Compound; Symmetry; Method; Lowest optical phonon at the zone centre (negative if imaginary) [cm⁻¹]
hexagonal ZrMoN2; P-6m2; PET-MAD-S 1.6 (machine-learned potential); 173.3
trigonal PtAu2Cu9; P-3m1; PET-MAD-S 1.6 (machine-learned potential); 69.33
tetragonal NbW2CrP2; P4mm; PBE; 93.41
Cu2InGaO4; P-3m1; PBE; 47.36
trigonal HfTi2N3; P-3m1; SevenNet-l3i5 (machine-learned potential); 123.9
trigonal La2YLuO6; P3m1; SevenNet-0 (machine-learned potential); 53.37
rhombohedral CdSiCTe; R3m; PET-OMat-S (machine-learned potential); 65.36
monoclinic Ni2GeSi; P21/m; MACE-MPA-0 (machine-learned potential); 121.7
trigonal CuFeSe2; P3m1; MACE-MPA-0 (machine-learned potential); 44.63
orthorhombic Ta2CuAl; Pmmm; PET-MAD-S 1.6 (machine-learned potential); 61.05
tetragonal YSc2InN4; I-4m2; PBEsol; 139.8
ZrTa4C5; C2/m; PBEsol; 99.12
tetragonal Mg2SnSiN4; I-4; PET-OMat-S (machine-learned potential); 220.5
tetragonal PbSn4Se5; I4/mmm; PBEsol; 27.90
CoCu; P-6m2; PBEsol; 124.7
orthorhombic Ta2WCN2; Amm2; PET-MAD-S 1.6 (machine-learned potential); 129.7
orthorhombic CoNiB2; Amm2; PBEsol; 242.4
rhombohedral PbSnSTe; R3m; PBEsol; 35.35
rhombohedral Al2CO; R3m; SevenNet-l3i5 (machine-learned potential); 182.6
tetragonal MgZn2S2Se; I-4m2; PBE; 65.04
hexagonal RuNiAl6; P-6m2; PET-OMat-S (machine-learned potential); 93.82
rhombohedral Hf3ZrN4; R-3m; PET-MAD-S 1.6 (machine-learned potential); 89.53
SnPt2S2Se4; C2; PET-MAD-S 1.6+D3(BJ) (machine-learned potential); 72.97
MnFeCo; P3m1; PET-OMat-S (machine-learned potential); 139.3